crystal; symmetry; expt.; functional; remark; magnetic moment per atom [μB/atom]
A15 Nb₃Pb; -; -; vdW-DF3-opt2; -; 0.00
L12 ScPt3; Pm-3m; -; PBEsol; -; 0.00
inverse spinel CoFe₂O₄; Imma; CoFe2O4 (inverse spinel, Fd-3m): saturation moment per atom 0.529 μB (extrapolated to 0 K); PBE+U; -; 0.43
γ′-Fe₄N; Pm3̄m; saturation moment per atom 1.8 μB (approximate, magnetometer); r2SCAN; -; 2.17
EuPd₂Si₂; I4/mmm; -; vdW-DF2; in its own antiferromagnetic order; 0.00
CsCl-type TiCo; -; -; PBE; -; 0.44
A15 Cr₃Ga; -; -; LDA; -; 0.00
rutile-type FeF₂; -; "FeF2 (amorphous): saturation moment per atom 1.3 μB (film, approximate; saturated at high field, below 21 K, magnetization)"; B3LYP; in its own antiferromagnetic order; 0.00
MnSO4; Cmcm; -; BLYP; in its own antiferromagnetic order; 0.00
Sr; Fm3̄m; -; B3LYP; -; 0.00
francisite (BiCu₃O₂(SeO₃)₂Cl); -; -; LDA; in its own antiferromagnetic order; 0.00
MnGeP2; I-42d; -; vdW-DF3-opt2; in its own antiferromagnetic order; 0.00
Y-123 (Ba₂YCu₃O₇); -; -; revTPSS; -; 0.00
L21-Ni₂TiAl; -; -; LDA; -; 0.00
hexagonal close-packed Lu; -; -; PBE0; -; 0.67
rutile CoF₂; -; -; vdW-DF2; in its own antiferromagnetic order; 0.00